Calculations on a Ga atom (bonded to 4 O; 2.52 Å from the defect) at an O vacancy holding one H (charge +1; as H on metal; the missing O was bonded to 2 In, 1 Ga and 1 Zn; nearest metals In at 2.1 Å, Zn at 2.2 Å, In at 2.2 Å, Ga at 2.5 Å and Zn at 3.0 Å) in amorphous In-Ga-Zn-O (In:Ga:Zn = 2:1:1) with HSE06 on r2SCAN geometries (remark: such values missed their lab check; a learned potential made the glass) yield a quadrupole coupling C_Q of ⁷¹Ga of 20.2 MHz.
With r2SCAN+rVV10, we obtain for the etch step *Ru + *Cl → RuCl(g) (the Ru is an adatom, and takes Cl from the terrace) on Ru(0001) with 1.0 Cl per nm² on its terrace (1.01 nm² cell) (remark: not checked against measurements; the open-shell product is less sure) a reaction energy (to the separated products) of 5.62 eV and a desorption energy of the gaseous product (from its lowest adsorbed form found) of 5.56 eV.